reaction SeHI(g) + e⁻ → SeH(g) + I⁻(g)
functional: r²SCAN-D4//ωB97X-D3(BJ)
remark: not checked against measurements
thermochemical threshold Eth(0 K): -1.26 eV

reaction SnH₃F(g) + e⁻ → SnH₂F(g) + H⁻(g)
functional: B2GP-PLYP-D3(BJ)//ωB97X-D3(BJ)
remark: not checked against measurements
thermochemical threshold Eth(0 K): 2.60 eV

one Ni adatom on unsupported graphene with one missing C atom, under 6% biaxial tension
functional: r²SCAN+rVV10
remark: this method missed its lab check; the saddle is unconfirmed
ETS (through-sheet penetration, free atom = 0): -6.67 eV
transition-state energy for passing through the sheet, relative to bulk Ni: -1.82 eV
energy at the top of the pass-through path measured from the adatom state on the pristine monolayer: -4.77 eV

gas-phase reaction Te(OEt)2 + NH3 → Te(NH2)(OEt) + EtOH
functional: PBE0-D3(BJ)
remark: not checked against measurements; the barrier from the reactants' complex may be much higher
apparent enthalpy barrier of the single step at 298 K, relative to infinitely separated reactants: 63.8 kJ mol⁻¹
activation entropy at 298 K and 1 bar for a single step, relative to separated reactants: -150 J/(mol K)

interstitial Rh in amorphous Al₂O₃, Fermi energy at midgap
functional: r²SCAN+rVV10 on r²SCAN geometries
remark: not checked against measurements; a learned potential made the glass
equilibrium charge state: 1 e

NH3 adsorbed on Ru(0001) precovered with 1.9 acac per nm², 1.59 nm² cell, acac: acetylacetonate
functional: RPBE//rev-vdW-DF2
remark: the same calculation in rev-vdW-DF2 missed its lab check on clean surfaces; the clean surface's cell may differ in width
weakening of adsorption relative to the clean surface (positive if weaker): -0.10 eV

δ-ZnCl₂(100) surface, ligand transfer Cl* + H(Me2amd) → Me2amd* + HCl (Me2amd = N,N'-dimethylacetamidinate), which hands Me2amd to a top Zn atom (originally bonded to 4 Cl), 1.82 nm² slab cell
functional: RPBE//r²SCAN+rVV10
remark: r2SCAN+rVV10 missed its lab check on barriers; a lower path may exist; no saddle was found; other bonds change too; the product has a lower form
Ea from the adsorbed state: 1.55 eV

monoclinic HfO2 in P21/c, vacancy of O, charge -1, spin 1/2, on the O site with 4 Hf at a mean 2.20 Å, about C1 symmetry, nucleus: Hf with 6 O at 2.02 to 2.29 Å, 3.27 Å from the atom with the most spin
functional: HSE06 hybrid DFT
atomic spin population (Voronoi partitioning): 0.102 electrons
s contribution to the site's PAW-sphere spin magnetisation: 0.001 electrons
Np↑ − Np↓ in the atom's PAW sphere: 0.001 electrons
d-projected spin magnetization within the atom's PAW sphere: 0.073 electrons

bare Cu(111), reaction CoCp2 → C10H9Co* + H* (by C-H scission; CoCp2 = bis(cyclopentadienyl)cobalt) at a full inhibitor layer of acetic acid (bound by AcOH → C2H3O2* + ½ H2; 6.7 per nm²), less one molecule per cell,, 1.48 nm² cell, gas at 10 Pa
functional: transition-state theory on r²SCAN+rVV10
remark: not checked against measurements; assumes that the H is carried off; the inhibitors move aside, over an unknown barrier; with estimated vibrations
log10(net TOF / s⁻¹) at 150 °C, without competing reactions: -13.9
log10(net TOF / s⁻¹) at 250 °C, without competing reactions: -11.5
log10(net TOF / s⁻¹) at 350 °C, without competing reactions: -9.8

gas-phase reaction SnBr2 → SnBr + Br
functional: ωB97M-V//PBE0-D3(BJ)
remark: spin-orbit coupling is treated only roughly
DH_298 (bond dissociation enthalpy): 310.7 kJ mol⁻¹
ΔGr at 298 K and 1 bar: 277 kJ mol⁻¹
ΔGr at 500 K and 1 bar: 253 kJ mol⁻¹
ΔGr at 700 K and 1 bar: 229 kJ mol⁻¹

amorphous In-Ga-Zn-O (In:Ga:Zn = 2:1:1), O atom (bonded to 3 In and 1 Zn; 3.80 Å from the defect) at interstitial H (charge +1; as a hydroxyl; nearest metals Zn at 2.2 Å, Ga at 2.4 Å, Zn at 2.4 Å, In at 2.6 Å and In at 2.8 Å)
functional: r2SCAN meta-GGA
remark: not checked against measurements; a learned potential made the glass; without the cell's charged background, about 0.2 eV higher per unit of positive charge; with the core hole its sign may differ
ΔEB(O 1s, initial state) with respect to the pristine-film O average: 0.27 eV
defect-induced initial-state shift in the O 1s binding energy of the same atom: 0.03 eV

melt-quenched amorphous InGaZnO₄ (quench rate 3 K/ps), O atom (neighbours Zn at 1.95 Å (which has 4 O), Ga at 2.03 Å (5 O), In at 2.15 Å (3 O), In at 2.15 Å (6 O); 3.32 Å from the defect) at an O vacancy (charge +1; the missing O was bonded to 1 In, 1 Ga and 2 Zn; nearest metals In at 1.7 Å, Ga at 2.0 Å, Zn at 2.3 Å, Zn at 2.6 Å and Ga at 3.5 Å)
functional: HSE06 on r²SCAN geometries
remark: not checked against measurements; a learned potential made the glass; this form is never the stable one in HSE06
¹⁷O isotropic hyperfine coupling constant: -21.3 MHz
¹⁷O hyperfine principal value (smallest in magnitude): -12.3 MHz
intermediate-magnitude ¹⁷O A-tensor principal component: -12.3 MHz
largest-magnitude principal component of the oxygen-17 hyperfine interaction: -39.3 MHz